First-principles data

Crystal	Symmetry	System	Functional	Remark	ΔE_sub [eV]
cubic BaSnO3	Pm-3m	Sn-site Hf (Hf_Sn), 1 in 8	DFT (PBEsol)	-	-5.9
SnGeBi4Te8	-	Bi-site Pb (Pb_Bi) (site 2 of 2) in a sheet, 1 in 8	N12	doubtful	0.3
Ca2RuRh3Si4	P-4m2	Rh-site Co (Co_Rh) (site 2 of 3), 1 in 12	r2SCAN meta-GGA	-	1.4
CuRh2O4	I41/amd	O-site Cl (Cl_O), 1 in 16	r2SCAN meta-GGA	-	1.2
Co4InSe8	I-4m2	Se-site Te (Te_Se) (3-fold site), 1 in 16	r²SCAN-L	-	0.2
TaNb2Al	P4/mmm	Ta-site Mn (Mn_Ta), 1 in 8	HSE06 hybrid DFT	-	2.4
LaGe5	Immm	Ge-site Al (Al_Ge) (10-fold site), 1 in 20	PET-MAD-S 1.6 (machine-learned potential)	-	-0.3
TiPtS2Se2	Pm	Se-site Te (Te_Se) (next to 1 Pt and 2 Ti), 1 in 8	rVV10	-	0.4
Cd2Hg3Zn3S8	P-4	Zn-site Bi (Bi_Zn) (site 1 of 2), 1 in 6	DFT-LDA	doubtful: it includes the strain energy of another functional's geometry	2.6
Ba2AgZn3	Fmmm	Ag-site Cd (Cd_Ag), 1 in 4	HSE06 hybrid DFT	doubtful: it includes the strain energy of another functional's geometry	-0.1
ScNi6Si6	P-31m	Ni-site Co (Co_Ni), 1 in 18	DFT (PBEsol)	-	0.0
fluorite-type PtIn2	-	Pt-site W (W_Pt), 1 in 8	r2SCAN meta-GGA	-	4.7
Mn13Si3	Pm-3m	Mn-site vanadium (site 2 of 4), 1 in 26	r2SCAN meta-GGA	doubtful	-0.6
Ag4CdGe2S7	Cc	Ge-site B (B_Ge) (site 2 of 2), 1 in 4	DFT-LDA	doubtful: it includes the strain energy of another functional's geometry	0.4
Nb2Mo2S3Se5	P3m1	Se-site Sb (Sb_Se) (site 2 of 5), 1 in 15	r²SCAN+rVV10	-	2.0
W2B	I4/mcm	As substituting for W, 1 in 16	r2SCAN meta-GGA	-	3.0